C6H4Ag2N4 in #14, holes by HSE06+SOC → Seebeck coefficient α for a doping density of 1e+18/cm³ at 600 K 739 uV/K, Seebeck coefficient α for a doping density of 1e+19/cm³ at 600 K 540 uV/K, Seebeck coefficient α for a doping density of 1e+20/cm³ at 600 K 345 uV/K, Seebeck coefficient α for a doping density of 1e+21/cm³ at 600 K 170 uV/K
MgSnF4 in #2, electrons by HSE06+SOC → Seebeck coefficient α for a doping density of 1e+18/cm³ at 600 K -744 uV/K, Seebeck coefficient α for a doping density of 1e+19/cm³ at 600 K -546 uV/K, Seebeck coefficient α for a doping density of 1e+20/cm³ at 600 K -348 uV/K, Seebeck coefficient α for a doping density of 1e+21/cm³ at 600 K -160 uV/K
Ba3In2O5Te in P4/mmm, electrons by HSE06+SOC → Seebeck coefficient α for a doping density of 1e+18/cm³ at 600 K -333 uV/K, Seebeck coefficient α for a doping density of 1e+19/cm³ at 600 K -202 uV/K, Seebeck coefficient α for a doping density of 1e+20/cm³ at 600 K -66 uV/K
ordered Rb0.5Li0.5NH2 in #62, holes by r2SCAN+SOC → Seebeck coefficient α for a doping density of 1e+18/cm³ at 600 K 748 uV/K, Seebeck coefficient α for a doping density of 1e+19/cm³ at 600 K 550 uV/K, Seebeck coefficient α for a doping density of 1e+20/cm³ at 600 K 352 uV/K, Seebeck coefficient α for a doping density of 1e+21/cm³ at 600 K 158 uV/K